Computed values

compound; symmetry; theory; mean distance from the Co site to its 8 nearest neighbours [Å]
Co1 Ni1 Si4; C2/m, monoclinic; PBE; 2.317